DFT results

Li2SrSnS4 in I-42m by r2SCAN (remark: signs depend on the cell's orientation) -> electro-optic coefficient r63 2.28 pm/V, electro-optic coefficient r41 1.77 pm/V